Computed values

r²SCAN predicts that Ti3MoNi2 (110) in P4/mmm (8.7 Å film) has a workfunction of 4.31 eV.
HSE06 predicts that Nb2ZnAl3 (10-10) in P6_3/mmc (13.3 Å film) has a workfunction of 4.23 eV.
HSE06 predicts that Au2Ag (100) in Cmcm (8.2 Å film) (remark: doubtful: it includes the strain energy of another functional's geometry) has a surface energy per unit area of 0.93 J/m².
vdW-DF3-opt1 predicts that IrGe4 in Ccce has a calculated bandgap of 0.00 eV.